## Mo₂ZrO₈ in P3̄m1, No. 164
r²SCAN+rVV10 results
Mo NQCC (absolute value): 1.19 MHz
highest nuclear quadrupole resonance frequency of molybdenum: 0.357 MHz

## Bi₂AuBa₇O₂ in I4/mmm, No. 139
r²SCAN+rVV10 results
O NQCC (absolute value): 1.52 MHz
highest nuclear quadrupole resonance frequency of oxygen: 0.457 MHz

## RuFe₃Sr₄O₁₂ in P4/mmm, No. 123
r²SCAN+U results
Ru NQCC (absolute value): 18.0 MHz
highest nuclear quadrupole resonance frequency of ruthenium: 5.39 MHz

## Pd₄CaSi₃ in P4/mmm, No. 123
r2SCAN results
Pd NQCC (absolute value): 13.3 MHz
highest nuclear quadrupole resonance frequency of palladium: 3.89 MHz

## InAu₂BaSe₄ in I222, No. 23
r²SCAN+rVV10 results
In NQCC (absolute value): 11.4 MHz
highest nuclear quadrupole resonance frequency of indium: 1.81 MHz
Se-site Vzz: -30.3 ×10²¹ V/m²
selenium electric field gradient (EFG) asymmetry parameter: 0.51

## GaScTeO₆ in P3̄1c, No. 163
r2SCAN results
Ga NQCC (absolute value): 8.74 MHz
highest nuclear quadrupole resonance frequency of gallium: 4.37 MHz
Te-site Vzz: 2.55 ×10²¹ V/m²
tellurium electric field gradient (EFG) asymmetry parameter: 0.00
O-site Vzz: 9.97 ×10²¹ V/m²
oxygen electric field gradient (EFG) asymmetry parameter: 0.97

## Al₁₂RuMn in Amm2, No. 38
r2SCAN results
Ru NQCC (absolute value): 23.8 MHz
highest nuclear quadrupole resonance frequency of ruthenium: 7.13 MHz

## MnMg₃Se₄ in P4̄3m, No. 215
r²SCAN+rVV10 results
Mn NQCC (absolute value): 0.086 MHz
highest nuclear quadrupole resonance frequency of manganese: 0.026 MHz
Se-site Vzz: 2.18 ×10²¹ V/m²
selenium electric field gradient (EFG) asymmetry parameter: 0.00

## Al₄Fe₇Ge₆ in Im3̄m, No. 229
r2SCAN results
Ge NQCC (absolute value): 38.3 MHz
highest nuclear quadrupole resonance frequency of germanium: 6.38 MHz

## Ga₄IrRu₂Sr in R3̄m, No. 166
r2SCAN results
Ru NQCC (absolute value): 11.6 MHz
highest nuclear quadrupole resonance frequency of ruthenium: 3.49 MHz

## Nb₆ZnS₈ in P3̄, No. 147
r2SCAN results
Nb NQCC (absolute value): 25.7 MHz
highest nuclear quadrupole resonance frequency of niobium: 4.21 MHz

## Ba3Cu2Zn2P4 in P-3m1
r2SCAN results
Zn NQCC (absolute value): 1.09 MHz
highest nuclear quadrupole resonance frequency of zinc: 0.327 MHz

## C₈H₉BrN₂O in P2₁, No. 4
r²SCAN+rVV10 results
Br NQCC (absolute value): 541 MHz
highest nuclear quadrupole resonance frequency of bromine: 271 MHz

## Re₂K₃OBr₁₀ in I422, No. 97
r²SCAN+rVV10 results
O NQCC (absolute value): 0.241 MHz
highest nuclear quadrupole resonance frequency of oxygen: 0.072 MHz

## GaVTi in P4/nmm, No. 129
r2SCAN results
V NQCC (absolute value): 2.10 MHz
highest nuclear quadrupole resonance frequency of vanadium: 0.449 MHz
Ga-site Vzz: -4.01 ×10²¹ V/m²
gallium electric field gradient (EFG) asymmetry parameter: 0.00
Ga NQCC (absolute value): 16.6 MHz
highest nuclear quadrupole resonance frequency of gallium: 8.30 MHz

## GaScLa₂O₆ in P2₁/c, No. 14
r2SCAN results
Sc NQCC (absolute value): 2.78 MHz
highest nuclear quadrupole resonance frequency of scandium: 0.571 MHz
Ga-site Vzz: -0.75 ×10²¹ V/m²
gallium electric field gradient (EFG) asymmetry parameter: 0.39
Ga NQCC (absolute value): 3.11 MHz
highest nuclear quadrupole resonance frequency of gallium: 1.59 MHz

## AlPdNiLa in R3m, No. 160
r2SCAN results
Ni NQCC (absolute value): 15.1 MHz
highest nuclear quadrupole resonance frequency of nickel: 7.56 MHz
Pd-site Vzz: 11.8 ×10²¹ V/m²
palladium electric field gradient (EFG) asymmetry parameter: 0.00
Pd NQCC (absolute value): 188 MHz
highest nuclear quadrupole resonance frequency of palladium: 56.3 MHz

## MgCuNaS₂ in P2/c, No. 13
r2SCAN results
Cu NQCC (absolute value): 64.2 MHz
highest nuclear quadrupole resonance frequency of copper: 32.3 MHz
Mg-site Vzz: 1.22 ×10²¹ V/m²
magnesium electric field gradient (EFG) asymmetry parameter: 0.32
Mg NQCC (absolute value): 5.86 MHz
highest nuclear quadrupole resonance frequency of magnesium: 1.72 MHz

## C17H14ClNO5 in P-1
r²SCAN+rVV10 results
Cl NQCC (absolute value): 67.6 MHz
highest nuclear quadrupole resonance frequency of chlorine: 33.9 MHz

## Nb14VRu in P4/mmm
r2SCAN results
Ru NQCC (absolute value): 20.3 MHz
highest nuclear quadrupole resonance frequency of ruthenium: 6.09 MHz

## Sc8MgZr2 in C2/m
r2SCAN results
Zr NQCC (absolute value): 10.0 MHz
highest nuclear quadrupole resonance frequency of zirconium: 2.66 MHz

## LaBaF₅ in C2/c, No. 15
r2SCAN results
La NQCC (absolute value): 54.7 MHz
highest nuclear quadrupole resonance frequency of lanthanum: 11.7 MHz

## SnZn₂BaCl₈ in P3̄, No. 147
r²SCAN+rVV10 results
Zn NQCC (absolute value): 0.385 MHz
highest nuclear quadrupole resonance frequency of zinc: 0.115 MHz
Sn-site Vzz: -4.98 ×10²¹ V/m²
tin electric field gradient (EFG) asymmetry parameter: 0.00

## CaMnO2 in Pmmn
r²SCAN+U results
Mn NQCC (absolute value): 24.5 MHz
highest nuclear quadrupole resonance frequency of manganese: 7.05 MHz